First-principles data

FeTa₅ (space group #123)
functional: r2SCAN meta-GGA
density of states within about 0.2 eV of the Fermi level: 0.853 states/eV per atom
spin polarisation near the Fermi level: 6.54 %
largest spin moment on one atom: 1.706 μB

A15 niobium-tin (space group #223)
functional: HSEsol
density of states within about 0.4 eV of the Fermi level: 0.933 states/eV per atom

NiCa₆As₂ (space group #189)
functional: PET-OMat-S (machine-learned potential)
elastic constant C44: 21.74 GPa
Poisson's ratio (Hill average): 0.277
longitudinal speed of sound in a polycrystal: 4.549 km/s
transverse speed of sound in a polycrystal: 2.526 km/s
elastic Debye temperature: 279.8 K

wolframite indium tantalate, Re_Ta, 1 out of 4
functional: DFT (PBEsol)
net spin moment of the cell: 2 μB
largest spin moment on one atom: 0.927 μB

MnSb2 (space group Pa-3), (111) surface, 11.2 Å film
functional: DFT (PBEsol)
magnetic moment: 1.0 μB/atom

Ca2Nb2O7 (space group Fd-3m), Ru substituting for Ca, 1 in 8
functional: DFT-LDA
remark: doubtful: it includes the strain energy of another functional's geometry
substitution energy: 8.7 eV

zinc-blende mercury selenide, Li_Hg, x_Li = 25%
functional: WC
calculated widest gap near the Fermi level: 0.294 eV
calculated gap between filled and empty levels: 0.000 eV
experimental value: undoped HgSe (F-43m): band gap 0.0 eV (zero-gap material)

Cu₃Ag₂Co₂(100) slab (space group #12), slab thickness = 8.5 Å
functional: optPBE-vdW
work function: 4.5 eV

IrCr(112̄0) slab (space group #187), slab thickness = 9.3 Å
functional: DFT (PBEsol)
work function: 4.7 eV

AuScO₃ (space group #65), Sc_Au⁰ (site 1 of 2), 30-atom simulation cell, with respect to the elemental phases
functional: HSE06 hybrid DFT
remark: doubtful: it includes the strain energy of another functional's geometry
formation energy: -9.7 eV

SnZrS₄ (space group #8), 2D sheet, layer count 2
functional: r²SCAN+D3(BJ)
cleavage energy: 0.3 J/m2

SnPd₄Sc₂Mg (space group #166)
functional: DFT (PBEsol)
density of states within about 0.2 eV of the Fermi level: 0.396 states/eV per atom
shear modulus (Hill average): 42.62 GPa
Young's modulus (Hill average): 115.1 GPa
elastic constant C11: 202.8 GPa
elastic constant C12: 95.10 GPa
elastic constant C13: 87.26 GPa

Pt₃HfSe₅Te₃ (space group #156), V_Pt⁰ (site 3 of 3), 36-atom simulation cell, with respect to the elemental phases
functional: rVV10
formation energy: 2.2 eV

CrK₂FrO₄(100) slab (space group #121), slab thickness = 6.4 Å
functional: HSE06 hybrid DFT
largest spin moment on one atom: 0.824 μB

Ir₄LaGe₆, (001)-oriented film, ≈9-Å-thick layer with the outermost Ge substituted by Sn, indices in the ordered crystal's lattice basis
functional: SG4
density of states within about 0.2 eV of the Fermi level: 0.554 states/eV per atom

MoNbTi₂C₄(112̄0) slab (space group #166), slab thickness = 7.7 Å
functional: r2SCAN meta-GGA
work function: 3.8 eV

Ta5VCrGa (space group Pmm2)
functional: r2SCAN meta-GGA
remark: doubtful
density: 13.51 g/cm³
mean distance to the nearest neighbour: 2.585 Å
lattice constant a: 5.113 Å
lattice constant b: 5.125 Å
lattice constant c: 5.054 Å
mean distance from V to its 14 nearest neighbours: 2.963 Å

SnHfTe₄ (space group #156)
functional: r2SCAN meta-GGA
density of states within about 0.4 eV of the Fermi level: 0.269 states/eV per atom

CuBa₂Si₂O₇ (space group #113), Sb_Si, 1 out of 8
functional: r2SCAN meta-GGA
substitution energy: 6.2 eV

SiN2 (space group Pa-3), (001) surface, 11.1 Å film
functional: HSEsol
ionization potential: 6.7 eV

La2Pt2In (space group P4/mbm), Ga substituting for In, 1 in 6
functional: r²SCAN-L
remark: doubtful: it includes the strain energy of another functional's geometry
substitution energy: 0.3 eV

D022 vanadium trialuminide (space group #139), Ru_Al (site 2 of 2), 1 out of 27
functional: HSE12s
density of states within about 0.4 eV of the Fermi level: 0.355 states/eV per atom

Mg3V2O8 (space group Cmce), W substituting for V, 1 in 4
functional: r2SCAN meta-GGA
calculated widest gap near the Fermi level: 3.202 eV
calculated gap between filled and empty levels: 0.276 eV
experimental value: undoped Mg3V2O8 (Cmce): optical gap 3.85 eV (fundamental absorption boundary, optical absorption)

GaZnMg(010) slab (space group #12), slab thickness = 8.5 Å
functional: r2SCAN meta-GGA
remark: doubtful
density of states within about 0.2 eV of the Fermi level: 0.417 states/eV per atom